Computed values

SnIn$_4$S$_4$ (Pa$\bar{3}$, cubic)
functional: r²SCAN
average electron effective mass: 0.18 m_e